crystal & case & theory & remark & result \\
\hline
free-standing ZrO$_{2}$ slab (parent phase: monoclinic P21/c, orientation: (001), cation layers: 6) & NH substituted for O on both faces, 2 per face per 27 Å² cell & HSE06 on r2SCAN+rVV10 geometries & not checked against measurements; sensitive to the arrangement of H; the k-mesh can miss a band edge & ionisation energy (mean of both faces) 6.06 eV; electron affinity (mean of both faces) 1.67 eV; calculated band gap (counting any surface states) 4.40 eV \\
free-standing Hf$_{0.5}$Zr$_{0.5}$O$_{2}$ slab (parent phase: monoclinic P21/c, orientation: (001), cation layers: 6) & Hf and Zr planes interleaved one by one, top and bottom faces each gaining 1 O as peroxide per 27 Å² cell & r2SCAN+rVV10 & the same calculation in HSE06 missed its lab check; the k-mesh can miss a band edge & ionisation energy (from the bulk band edge, face with the higher vacuum level) 7.88 eV; ionisation energy (from the bulk band edge, face with the lower vacuum level) 7.54 eV \\
free-standing HfO$_{2}$ slab (parent phase: monoclinic P21/c, orientation: (100), cation layers: 6) & adsorbate density 2 H$_{2}$O/27 Å² on each face & HSE06 on r2SCAN+rVV10 geometries & not checked against measurements; sensitive to the arrangement of H; the k-mesh can miss a band edge & ionisation energy (mean of both faces) 7.94 eV; electron affinity (mean of both faces) 2.10 eV; calculated band gap (counting any surface states) 5.84 eV \\